- O vacancy near the interface of monoclinic HfO$_2$ with its (001) face on amorphous SiO$_2$, 3.4 Å into the amorphous SiO2 from interface 1, at a site bonded to 2 Si, Fermi level at the VBM of monoclinic HfO2, against O2 molecules: HSE06 (remark: one site in one model; not checked against measurements) formation energy (charge +2) 1.55 eV, formation energy (charge +1) 4.18 eV, formation energy (charge 0) 6.14 eV, formation energy (charge -1) 12.07 eV, formation energy (charge -2) 17.82 eV
- adsorbed Ti(CH$_3$)$_2$ on the Si termination of C49-TiSi$_2$(021) (indexed with a < c < b): r²SCAN+rVV10//rev-vdW-DF2 (remark: the same calculation in rev-vdW-DF2 missed its lab check; a bond is so stretched that an adsorbate may be little more than its pieces) formation energy (against Ti(s), CH4(g) and H2(g)) -0.18 eV